DFT results

Within ωB97X-D3(BJ), the prereaction complex for gas-phase formation of Rh(HCOO)(CO)2 and HCl from RhCl(CO)2 and HCOOH by protonolysis (spin multiplicity 1) is found to have a Rh-Cl distance (bond that the reaction breaks) of 2.35 Å, a Rh-Cl Mayer bond order (bond that the reaction breaks) of 0.63, a H-O distance (bond that the reaction breaks) of 1.01 Å, a H-O Mayer bond order (bond that the reaction breaks) of 0.82, a Rh-O distance (bond that the reaction forms) of 2.14 Å and a Rh-O Mayer bond order (bond that the reaction forms) of 0.25.
an intermediate in the gas-phase ligand-exchange reaction RhCl(CO)2 + AlI3 → RhI(CO)2 + AlClI2 (singlet state, old and new bonds both present) was studied in ωB97X-D3(BJ), where its Rh-Cl distance (bond that the reaction breaks) equals 2.43 Å, its Rh-Cl Mayer bond order (bond that the reaction breaks) equals 0.46, its Al-I distance (bond that the reaction breaks) equals 2.58 Å, its Al-I Mayer bond order (bond that the reaction breaks) equals 0.73, its Rh-I distance (bond that the reaction forms) equals 2.66 Å and its Rh-I Mayer bond order (bond that the reaction forms) equals 0.60.